According to r2SCAN+U, Np(SO4)2 [C2/m, #12] has a minimum sulfur–oxygen bond distance d_min of 1.46 Å and a minimum neptunium–oxygen bond distance d_min of 2.30 Å.
At the DFT (r2SCAN) level, MnFeSi [P3m1, #156] shows a R(450 nm) of 52 %, a R(550 nm) of 53 %, a R(633 nm) of 50 % and a R(650 nm) of 50 %.